Computed values

Pb₅S₂SeTe₂ (I4mm) by GGA-PBEsol → lowest zone-center optical phonon frequency (negative if imaginary) -49.04 cm-1